Calculated properties

| Formula | Space group | System | Theory | Remark | Energy released on reaction with solid S (RPA) [eV per S atom] |
|---|---|---|---|---|---|
| MnFeP2 | Pmc2_1 | - | the RPA on a reaction (on r2SCAN's orbitals) | - | 1.77 |
| Pd3Cu5 | Im-3m | reaction: uptake_S | the RPA on a reaction (on r2SCAN's orbitals, with some energies from r2SCAN) | with the correction of another form of a product | 0.73 |
| FeCo2B | Pnma | - | the RPA on a reaction (on r2SCAN's orbitals) | - | 0.84 |
| YCo2Si2 | I4/mmm | - | the RPA on a reaction (on r2SCAN's orbitals) | - | 2.65 |
| ThCr2Si2-type SrCo2Si2 | I4/mmm | - | the RPA on a reaction (on r2SCAN's orbitals) | - | 4.62 |